Simulation summary

Mg₃Zn₃S₄Se₂ in P3m1, trigonal
functional: PET-MAD-S 1.6 (machine-learned potential)
arithmetic mean of the Voigt and Reuss shear moduli: 23.64 GPa
Hill Young's modulus EH: 62.78 GPa
elastic modulus C11: 95.32 GPa
elastic modulus C12: 45.86 GPa
elastic modulus C13: 38.43 GPa
elastic modulus C33: 110.8 GPa